First-principles data

compound, space group, system, functional, remark, ω_max(Γ) [cm^-1]
Fe1 Mn5, "P-62m, No. 189", -, MEAM (force field), without LO-TO splitting, 238
Cu1 Ir1 Ni1, "I4mm, No. 107", external pressure of 7.5 GPa, DFT (PBEsol), without LO-TO splitting, 284
Al4 As1 Ga3 P6, "R3m, No. 160", -, DFT (PBEsol), without LO-TO splitting, 468
Ca2 Ge1 S4 Sn1, "P2/m, No. 10", in the Ca2SnGeSe4 lattice, HSE06 hybrid DFT, without LO-TO splitting, 235
Ag2 O4 Si1 Zn1, "Pc, No. 7", +3% equibiaxial strain in (001), DFT (PBEsol), without LO-TO splitting, 887
O6 Sr2 Ti1 Zr1, "C2/m, No. 12", -, DFT (PBEsol), without LO-TO splitting, 805
C3 Pb2 Si3, "Pm, No. 6", -, DFT (PBEsol), without LO-TO splitting, 977
ZnHfN2, I41/amd, -, PET-OMat-S (machine-learned potential), without LO-TO splitting, 563
Nb1 O6 Sc1 Sr2, "R-3, No. 148", -, SevenNet-l3i5 (machine-learned potential), without LO-TO splitting, 783
Mg2 O4 Sn1, "Cmc21, No. 36", external pressure of 5 GPa, DFT (PBEsol), without LO-TO splitting, 703
La1 Pd1 Zn2, "R3m, No. 160", -, r2SCAN meta-GGA, without LO-TO splitting, 198
Ag1 Al1 Si1 Te4, "I-4, No. 82", -, PET-MAD-S 1.6+D3(BJ) (machine-learned potential), without LO-TO splitting, 360
Bi1 Ga2 In2 P3, "Cmm2, No. 35", -, DFT-LDA, without LO-TO splitting, 324
C1 Ge1 Si6, "P3m1, No. 156", -, HSE06 hybrid DFT, without LO-TO splitting, 663
TiMo2Se6, P3m1, -0.5% biaxial strain in the (0001) plane, r2SCAN+D3(BJ), without LO-TO splitting, 351
Al1 Fe3, "Fm-3m, No. 225", "(001) plane strained biaxially by +2%, remaining dimensions unchanged", MEAM (force field), without LO-TO splitting, 328